First-principles data

- ZrSeHI [R3m], sheet, 2 layers: PET-MAD-S 1.6+D3(BJ) (machine-learned potential) cleavage energy 0.37 J/m2
- rhombohedral Cu2SnCl6 [#148], two-dimensional structure, 1 layer thick: vdW-DF-cx cleavage energy 0.35 J/m2
- monoclinic BiBr3 [#14], two-dimensional structure, 1 layer thick: r²SCAN+D3(BJ) cleavage energy 0.17 J/m2
- MoSTe [Pmmn], sheet, 2 layers: r²SCAN+D3(BJ) cleavage energy 0.43 J/m2
- monoclinic Sb4S2SeTe3 [#8], two-dimensional structure, layer count 2: PET-OMat-S+D3(BJ) (machine-learned potential) cleavage energy 0.42 J/m2
- trigonal AgInP2Se6 [#163], two-dimensional structure, 1 layer thick: HSE06+D3 cleavage energy 0.21 J/m2
- monoclinic ScSb5Se6Te3 [#8], two-dimensional structure, layer count 2: r²SCAN+D3(BJ) cleavage energy 0.39 J/m2
- monoclinic ZrTiSe4 [#12], two-dimensional structure, 1 layer thick: rVV10 cleavage energy 0.42 J/m2